Compound & Space group & System & Theory & Remark & Result \\
\hline
NiTaWO$_{6}$ & P4$_{2}$nm & - & DFT (r2SCAN) & - & shear modulus μ 100 GPa; tensile modulus 259 GPa \\
Ni$_{6}$Ru$_{2}$Al$_{7}$Si$_{2}$ & P$\bar{3}$m1 & - & DFT (r2SCAN) & - & mass per unit volume 6.28 g cm⁻³; E$_{coh}$ per atom 5.03 eV atom⁻¹; electronic density of states at the Fermi level N(E$_{F}$) 0.413 per eV per atom \\
TiFeSi & P$\bar{6}$2m & - & r²SCAN+rVV10 & - & net magnetic moment μ 0.00 μB per atom \\
RbSc$_{3}$Hf$_{2}$N$_{6}$ & P6$_{3}$/mmc & - & DFT (r2SCAN) & - & mass per unit volume 7.11 g cm⁻³; energy above the convex hull of competing phases 2 meV/atom; E$_{coh}$ per atom 6.39 eV atom⁻¹ \\
RbCuGaAlS$_{4}$ & C2/c & P$_{S}$ center & r²SCAN, against HSE06's band edges & - & donor ionization energy 2.32 eV; E$_{A}$ − E$_{V}$ 1.39 eV; deepest defect level measured from the nearest band edge 1.39 eV; classical energy barrier to non-radiative capture at the defect 1.29 eV \\
(110)-oriented VP$_{2}$ surface & I4/mcm & - & DFT (r2SCAN) & - & surface energy 1.17 J/m² \\
Cu3BSe3 & Pnma & - & HSE06+D3 & - & calculated band gap 0.66 eV \\
Mg$_{30}$Zn$_{8}$ZrO$_{40}$ & P3 & - & DFT (r2SCAN) & - & net magnetic moment μ 0.00 μB per atom \\
Pd4Sb & R-3m & - & DFT (r2SCAN) & - & cell volume per atom 15.9 Å³/atom \\
KNd$_{2}$Co$_{2}$Si$_{2}$ & P4/nmm & - & r²SCAN+rVV10 & 4f moments left out & net magnetic moment μ 0.00 μB per atom \\
NaAlSnP2 & R3m & (01-12) surface & r²SCAN+rVV10 & may be polar & surface energy 0.79 J/m² \\
Ti$_{6}$Mo$_{2}$N$_{9}$ & Imm2 & - & DFT (r2SCAN) & - & cell volume per atom 10.0 Å³/atom \\
ZnSO$_{4}$ & Pnma & - & HSEsol & - & net magnetic moment μ 0.00 μB per atom \\
Sr$_{2}$HgBi & P4/mmm & - & r²SCAN+rVV10 & - & net magnetic moment μ 0.00 μB per atom \\
ErNiAl$_{4}$Ge$_{2}$ & R$\bar{3}$m & - & DFT-LDA & - & B$_{0}$ 99 GPa \\
Li3Y7Ge2S8 & P1 & - & an optimally tuned hybrid (PBE-based) & - & tuned percentage of short-range HF exchange 18.0 %; spread of the Wannier function used for tuning 8.70 Å² \\